Crystal & Space group & System & Theory & Computed VBM–CBM gap [eV] \\
\hline
ordered CdSnAs$_{0.5}$Sb$_{1.5}$ & C2, no. 5 & -1.5% biaxial strain in the (100) plane & r²SCAN & 0.00 \\
ordered HfSe$_{1.8}$Te$_{0.2}$ & P3m1, no. 156 & - & HSE06+D3(BJ) & 0.00 \\
Rb$_3$TeO$_3$F$_3$ & R3, no. 146 & - & r2SCAN0 & 5.75 \\
ordered PdSe$_{0.5}$S$_{1.5}$ & P2$_1$, no. 4 & -2.4% biaxial strain in the (001) plane, other dimensions held & r2SCAN+rVV10 & 0.18 \\
AgZnIn$_2$ & R$\bar{3}$m, no. 166 & +2.4% biaxial strain in the (0001) plane & HSE06 & 0.00 \\
YRu3AlP & P-6m2 & - & vdW-DF-C09 & 0.00 \\
ordered YSc$_{0.5}$Al$_{0.5}$N$_2$ & I$\bar{4}$m2, no. 119 & - & HLE17 & 1.00 \\
ordered Ga$_{0.2}$Al$_{0.8}$As$_{0.8}$Sb$_{0.2}$ & Imm2, no. 44 & - & SCAN+rVV10 & 1.17 \\